Calculated properties

hydroxylated wurtzite ZnO(0001) with 5.6×10¹⁴ cm⁻² bridging OH groups, reaction OH* + MeOH → OMe* + H2O (surface group's replacement), cell cross-section 1.08 nm² parallel to the surface | r²SCAN+rVV10 (remark: the polar slab has an unscreened field; the product isn't quite the equation's) | ZPE(separated products) − ZPE(separated reactants): -0.08 eV
ZrO2 in the amorphous state, reaction Zr-O + HBr → Zr-Br + H-O of one molecule with one Zr-O bond, for one representative 2.05 Å Zr–O bond, attacked Zr coordinated by 7 O, leaving O by 3 Zr, at 98° and 140° to the breaking bond | r²SCAN+rVV10 (remark: a learned potential made the glass; other bonds change too; the molecule falls apart with no barrier; the attacked bond doesn't fully break; includes a lasting rearrangement of the glass) | ZPE correction to ΔE_rxn (relative to the separated gas molecule and glass): 0.18 eV
amorphous Hf2Si2O5N2, reaction Hf-O + HCl → Hf-Cl + H-O of one molecule with one Hf-O bond, at one 1.96 Å bond picked for a low product, with the attacked Hf bonded to 6 O, and the leaving O to 2 Hf at an angle of 147° to the bond | r²SCAN+rVV10 (remark: a learned potential made the glass; other bonds change too; the molecule splits at another bond first; the attacked bond doesn't fully break) | ZPE correction to ΔE_rxn (relative to the separated gas molecule and glass): 0.14 eV
Pt(111) clean surface, reaction SiHMe3 → SiMe3* + H* (dissociative adsorption), cell cross-section 1.07 nm² parallel to the surface | r²SCAN+rVV10 (remark: its electronic state is in doubt) | zero-point energy correction to the reaction energy from the separated reactants to the product: -0.06 eV
H-terminated Si(001)-(2×1) except at the reaction site, reaction SbCl3(g) → SbCl2* + Cl* (dissociative adsorption) at neighbouring atoms of two dimers in one row (bare Si and bare Si), cell cross-section 2.36 nm² parallel to the surface | r²SCAN+rVV10 | zero-point energy correction to the reaction energy from the separated reactants to the product: 0.04 eV
GeSe in the amorphous state, reaction Ge-Se + NH3 → Ge-NH2 + H-Se of one molecule with one Ge-Se bond, single typical site: bond length 2.4 Å, Ge under attack with 4 Se neighbors, departing Se with 2 Ge neighbors and a bond angle of 98° | r²SCAN+rVV10 (remark: a learned potential made the glass) | ZPE correction to ΔE_rxn (relative to the separated gas molecule and glass): -0.03 eV
GaN(0001), with three Cl for every four top Ga atoms, etch step *GaCl2 + *N + HF(g) + H2O(g) → *GaCl2-F + *N-H + H2O(g), where F is shared with Ga (HF splitting its H-F bond over GaCl2 and N, with H2O as the proton's relay), 1.05 nm² cell | r²SCAN+rVV10 (remark: other bonds change too; the polar slab has an unscreened field; the product isn't quite the equation's) | ZPVE correction to ΔE_rxn (separated products relative to separated reactants): 0.13 eV
hydroxylated α-Al2O3(0001), with 15.3 bridging OH per nm², reaction O-H* + O-W(NtBu)2(NMe2)* → (O)2W(NtBu)2* + HNMe2 (later ligand exchange; following O-H* + W(NtBu)2(NMe2)2 → O-W(NtBu)2(NMe2)* + HNMe2; the grafted W is bonded to one O and two OH of the surface), calculated in a cell of 1.37 square nanometers | r²SCAN+rVV10 (remark: other bonds change too) | zero-point energy correction to ΔE, products separated: 0.01 eV
SiO2(101) surface in the α-cristobalite phase with a silanol number of 4.9 OH/nm² (single silanols), etch step (*O)3SnF + HF(g) → (*O)2SnF2···*OH (HF adding across the Sn-O back bond; Sn in place of the reacting Si atom), computational cell spanning 1.63 nm² in the surface plane | r²SCAN+rVV10 (remark: the product has a lower form) | ZPE correction to the reaction energy (separated reactants → product): 0.11 eV
phosphosilicate glass with one P to eight Si (modelled as Si32P4O74), reaction P-O + CH3OH → P-OCH3 + H-O of one molecule with one P-O bond, at one 1.56 Å bond picked as typical, with the attacked P bonded to 4 O, and the leaving O to 1 P and 1 Si at an angle of 124° to the bond | r²SCAN+rVV10 (remark: the glass is a bond-switching model; the search may have missed a lower form) | ZPE correction to ΔE_rxn (relative to the separated gas molecule and glass): 0.06 eV
β-Si3N4(0001) with 6.0 × 10¹⁴ F/cm² and 6.0 × 10¹⁴ NH/cm², etch step (*N)2(*NH)SiF + CH3F(g) → (*N)2SiF2 + *NH(CH3) (CH3F breaking the Si-N back bond (to *NH)), computational cell spanning 1.50 nm² in the surface plane | r²SCAN+rVV10 (remark: the path runs on past a lower adduct) | ZPE correction to the reaction energy (separated reactants → product): 0.12 eV
hydrogenated amorphous carbon with 36 atomic percent hydrogen (simulated as C96H54), reaction C=C + HBr → C(Br)-CH of one molecule with one C=C bond, at one 1.35 Å bond picked for a low transition state, with the attacked C bonded to 1 H and 2 C, and the double bond's other C to 1 H and 2 C at angles of 118° and 125° to the bond | r²SCAN+rVV10 (remark: the glass is a bond-switching model) | ZPE correction to ΔE_rxn (relative to the separated gas molecule and glass): 0.18 eV
otherwise H-passivated Si(110) surface, reaction AsH2* + H* → AsH* + H2(g) (elimination from an adsorbed fragment; the group's H leaves with the other site's H) at two bonded surface atoms (Ge-AsH2 and Ge-H), calculated in a cell of 1.25 square nanometers | r²SCAN+rVV10 (remark: the path's product lies well above the lowest) | zero-point energy correction to ΔE, products separated: -0.16 eV
β-PbF2(111), ligand transfer F* + Si(CH3)4 → CH3* + SiF(CH3)3, which hands CH3 to a top Pb atom (originally bonded to 7 F), 1.35 nm² cell | r²SCAN+rVV10 (remark: a surface atom is also pulled from its site; may include a rearrangement of the surface) | ZPVE correction to ΔE_rxn (separated products relative to separated reactants): 0.00 eV
Br-terminated Ge(100)-(2×1), one Br per dimer atom, etch step F(g) → F (on its neighbour Ge), with none of the surface's bonds parted (the first reaction of F• near the Ge-Ge back bond of (*Ge)2GeBr2; once the site has reacted with 1 Br2), simulation cell with a 1.28 nm² cross-section parallel to the surface | r²SCAN+rVV10 (remark: includes the strain of a crowded layer; its electronic state is in doubt; one ligand starts as a bridge to another atom) | zero-point energy correction to the reaction energy, from separated reactants to product: 0.04 eV
clean GaAs(001)-(2×4)β2, reaction CBr4(g) → CBr3* + Br* (dissociative adsorption) at the two atoms of one dimer (bare As and bare As), top-dimer site, 2.55 nm² simulation cell | r²SCAN+rVV10 | zero-point energy correction to the reaction energy from the separated reactants to the product: 0.00 eV
zinc blende ZnS(110), unpassivated, etch step (*Br)(*SH)2ZnBr → the surface without it + ZnBr2(g) (ZnBr2 leaving; once the site has reacted with 2 HBr), simulation cell with a 1.22 nm² cross-section parallel to the surface | r²SCAN+rVV10 | zero-point energy correction to the reaction energy, products separated: -0.03 eV
RuAl(110) surface carrying 1.0 Cl atoms per nm² on its terrace, etch step *RuCl + *Cl → RuCl2(g) (the Ru is an adatom, and takes Cl from the terrace), simulation cell with a 1.00 nm² cross-section parallel to the surface | r²SCAN+rVV10 (remark: its electronic state is in doubt; r2SCAN+rVV10's magnetism here may be an artefact; the open-shell product is less sure) | zero-point energy correction to the reaction energy, products separated: -0.04 eV
H/InN(0001), reaction SiH2(g) + H* → SiH3* (insertion in a surface bond) at a surface In atom, 0.75 ML H coverage, 1.30 nm² surface cell | r²SCAN+rVV10 (remark: a structure isn't fully relaxed; the path's product lies well above the lowest) | zero-point energy correction to the reaction energy from the separated reactants to the product: 0.14 eV
hydroxylated TiO2 (anatase) (001), 4.7 terminal OH/nm^2, reaction O-TiCl3* + O → O-TiOCl2* + Cl (ligand's substitution by a radical; following O-H* + TiCl4 → O-TiCl3* + HCl; the grafted Ti is bonded to one O and one OH of the surface), cell cross-section 1.28 nm² parallel to the surface | r²SCAN+rVV10 | ZPE(separated products) − ZPE(separated reactants): 0.03 eV
Nb(110) clean surface, reaction WCl5 → WCl4* + Cl* (dissociative adsorption), cell cross-section 1.23 nm² parallel to the surface | r²SCAN+rVV10 (remark: other bonds change too) | zero-point energy correction to the reaction energy from the separated reactants to the product: 0.02 eV